Simulation summary

Task: estimate the r2SCAN+rVV10 shifted to the HSE06 gap result for Ba3AlP3 in Pnma.
Answer: refractive index at long wavelengths 2.87, electronic permittivity 8.24, refractive index at 589 nm 3.41, birefringence at long wavelengths 0.105, birefringence at 589 nm 0.181 and onset of direct absorption at 1 per μm 1.51 eV

Task: estimate the r2SCAN+U+rVV10 shifted to the HSE06 gap result for monoclinic VLiNaBr<sub>6</sub> in No. 5.
Answer: refractive index at long wavelengths 2.25, electronic permittivity 5.05, refractive index at 589 nm 2.40, birefringence at long wavelengths 0.077, birefringence at 589 nm 0.170 and onset of direct absorption at 1 per μm 1.63 eV

In experiments on CdI2 (phase not stated), the refractive index is 2.7 (at 600 nm), the electronic permittivity is 4.6 (in the basal plane, infrared reflectivity) and the size of the birefringence is 0.2 (single crystal, at 650 nm, approximate, uniaxial negative).
Task: estimate the r2SCAN+rVV10 shifted to the HSE06 gap result for 8H-CdI2 in P3m1.
Answer: refractive index at long wavelengths 2.24, electronic permittivity 5.00, refractive index at 589 nm 2.34, birefringence at long wavelengths 0.028, birefringence at 589 nm 0.029 and Abbe number 15

Q: What does r2SCAN shifted to the HSE06 gap give for orthorhombic ZnAg<sub>2</sub>RbF<sub>5</sub> in No. 71?
A: The refractive index at long wavelengths is 1.61, the electronic permittivity is 2.59, the refractive index at 589 nm is 1.63, the birefringence at long wavelengths is 0.014, the birefringence at 589 nm is 0.015 and the Abbe number is 50.

As measured, KCN (Fm-3m) has a refractive index of 1.41 (single crystal, at 589 nm, 298 K).
Task: estimate the r2SCAN shifted to the HSE06 gap result for KCN in Cc.
Answer: refractive index at long wavelengths 1.47, electronic permittivity 2.15, refractive index at 589 nm 1.48, birefringence at long wavelengths 0.086, birefringence at 589 nm 0.090 and Abbe number 55

Task: estimate the r2SCAN+rVV10 shifted to the HSE06 gap result for Sr6AsN2Cl3 in C2/m.
Answer: refractive index at long wavelengths 2.16, electronic permittivity 4.66, refractive index at 589 nm 2.33, birefringence at long wavelengths 0.029, birefringence at 589 nm 0.063 and onset of direct absorption at 1 per μm 2.67 eV

Task: estimate the r2SCAN+rVV10 shifted to the HSE06 gap result for monoclinic NpSr<sub>3</sub>Na<sub>2</sub>S<sub>6</sub> in No. 12.
Answer: refractive index at long wavelengths 2.12, electronic permittivity 4.51, refractive index at 589 nm 2.21, birefringence at long wavelengths 0.039, birefringence at 589 nm 0.052 and Abbe number 16

Q: What does r2SCAN shifted to the HSE06 gap give for tetragonal ZnNdSbO in No. 129?
A: The refractive index at long wavelengths is 3.21, the electronic permittivity is 10.3, the refractive index at 589 nm is 3.73, the birefringence at long wavelengths is 0.159, the birefringence at 589 nm is 0.332 and the onset of direct absorption at 1 per μm is 2.61 eV.

Q: What does r2SCAN+rVV10 shifted to the HSE06 gap give for orthorhombic UPdKSe<sub>3</sub> in No. 63?
A: The refractive index at long wavelengths is 3.28, the electronic permittivity is 10.8, the refractive index at 589 nm is 2.15, the birefringence at long wavelengths is 1.084, the birefringence at 589 nm is 1.071 and the onset of direct absorption at 1 per μm is 0.96 eV.

Q: What does r2SCAN shifted to the HSE06 gap give for monoclinic GaAsO<sub>3</sub> in No. 8?
A: The refractive index at long wavelengths is 1.92, the electronic permittivity is 3.69, the refractive index at 589 nm is 1.95, the birefringence at long wavelengths is 0.033, the birefringence at 589 nm is 0.038 and the Abbe number is 40.

Task: estimate the r2SCAN shifted to the HSE06 gap with spin–orbit coupling result for Ca2PbGeCl8 in P2/m.
Answer: refractive index at long wavelengths 1.91, electronic permittivity 3.67, refractive index at 589 nm 1.97, birefringence at long wavelengths 0.050, birefringence at 589 nm 0.055 and Abbe number 21

Q: What does r2SCAN+rVV10 shifted to the HSE06 gap give for rhombohedral BiRbSe<sub>2</sub> in No. 166?
A: The refractive index at long wavelengths is 2.93, the electronic permittivity is 8.58, the refractive index at 589 nm is 3.49, the birefringence at long wavelengths is 0.308, the birefringence at 589 nm is 0.565 and the onset of direct absorption at 1 per μm is 2.26 eV.

Task: estimate the r2SCAN+U shifted to the HSE06 gap result for triclinic V<sub>2</sub>TaO<sub>6</sub> in No. 1.
Answer: refractive index at long wavelengths 2.27, electronic permittivity 5.16, refractive index at 589 nm 2.42, birefringence at long wavelengths 0.200, birefringence at 589 nm 0.319 and onset of direct absorption at 1 per μm 2.53 eV

Q: What does r2SCAN+rVV10 shifted to the HSE06 gap give for BeIBr in Ima2?
A: The refractive index at long wavelengths is 1.88, the electronic permittivity is 3.54, the refractive index at 589 nm is 1.92, the birefringence at long wavelengths is 0.062, the birefringence at 589 nm is 0.067 and the Abbe number is 33.

Task: estimate the r2SCAN+U shifted to the HSE06 gap result for triclinic NiV<sub>2</sub>O<sub>10</sub>Se<sub>2</sub> in No. 2.
Answer: refractive index at long wavelengths 2.25, electronic permittivity 5.06, refractive index at 589 nm 2.37, birefringence at long wavelengths 0.237, birefringence at 589 nm 0.304 and Abbe number 13

Task: estimate the r2SCAN+U+rVV10 shifted to the HSE06 gap result for orthorhombic MnK<sub>5</sub>Cl<sub>8</sub> in No. 65.
Answer: refractive index at long wavelengths 1.57, electronic permittivity 2.48, refractive index at 589 nm 1.62, birefringence at long wavelengths 0.087, birefringence at 589 nm 0.126 and onset of direct absorption at 1 per μm 2.72 eV